According to r2SCAN, an O atom (bonded to 2 In and 1 Ga; 2.30 Å from the defect) at interstitial H (charge +1; as a hydroxyl; nearest metals Ga at 2.3 Å, Ga at 2.6 Å, In at 2.7 Å, Zn at 3.2 Å and In at 3.2 Å) in amorphous phase of In-Ga-Zn-O with 4:1:1 cation stoichiometry (remark: such values missed their lab check; a learned potential made the glass) has a ¹⁷O NMR quadrupolar coupling parameter C_Q of 5.03 MHz and an EFG asymmetry parameter η of 0.27.
At the r²SCAN+rVV10 on rescaled r²SCAN geometries level, B hopping between interstitial positions in Zr (zirconium) (No. 194) (remark: the same calculation in r2SCAN missed its lab check on diffusivities) shows an Em in the (001) plane (w/o ZPE) of 1.53 eV and a ZPE-corrected (001) in-plane migration barrier (ZPE from r2SCAN) of 1.50 eV.
According to HSE06, the complex formed by Ti at the Si position and a N vacancy (Ti_Si–V_N) in beta-trisilicon tetranitride (3-fold Si-coordinated N site, mean distance 1.73 Å, total magnetic moment 0 μB for q = +3 and 1 μB for q = +2, metastable configuration for q = +2) (remark: it has rearranged away from the named sites; one charge is never the lowest (negative U); such energies were too low in their lab check) has a vertical emission energy for radiative capture of an electron by the defect in charge state +3 of 3.75 eV, a vertical optical ionization energy, electron to the conduction band, initial charge state +2 of 5.15 eV, a vertical photoluminescence energy for hole capture at charge +2 of 0.61 eV and a vertical optical transition energy for hole ionization at q = +3 of 2.01 eV.
According to RPBE ΔSCF on r²SCAN+rVV10 geometries, an O atom (bonded to 3 Ta of the surface) of reacted NO (split into N (on Ta) and O (on Ta)) on clean Ta(110) (coverage = 0.81/nm2) (remark: other products may be lower) has an O 1s binding energy (referenced to the Fermi level, calibrated to one measured line) of 530.62 eV.
At the PBEsol ΔSCF on r²SCAN+rVV10 geometries level, a surface O atom (bonded to 2 Si, and to Zr of the adsorbate; 0.7 Å below the adsorbate-free surface's top heavy atom) beside intact adsorbed Zr(NMe2)4 on dried amorphous SiO2, with strained, exposed Si and 1.4 free OH per nm² (coverage 0.69 per nm²) (remark: its lab check passed, but had no case like this; one small patch, and a learned potential made the glass; the surface is metastable, as it has a lower form) shows an O 1s core ionization energy (relative to the vacuum level of the surface with no adsorbate, calibrated using one experimental peak) of 537.05 eV and an O 1s chemical shift referenced to the substrate's own O 1s line of -1.13 eV.
At the r2SCAN level, Cu3Au (Pm-3m) (L12 structure) shows a net Bader charge of Cu on the site with 4 Au and 8 Cu nearest neighbors of 0.19 e and a Bader charge of Au on the site beside 12 Cu of -0.56 e.
At the HSE06 on r²SCAN geometries level, an O atom (bonded to 2 Ga and 1 Zn; 2.86 Å from the defect) at an O vacancy (charge 0; the missing O was bonded to 3 Ga; nearest metals Ga at 1.5 Å, Ga at 1.6 Å, Ga at 2.1 Å, Ga at 3.6 Å and Ga at 3.7 Å) in amorphous Ga-Zn-O with Ga:Zn = 5:1 (remark: such values missed their lab check; a learned potential made the glass) shows a ¹⁷O NMR quadrupolar coupling parameter C_Q of 4.98 MHz.
According to rev-vdW-DF2, CH3C(CH)O adsorbate on NiAl(100), Al-terminated (remark: this method missed its lab check) has an E_form (ref. CH4(g), H2O(g), H2(g)) of 0.93 eV.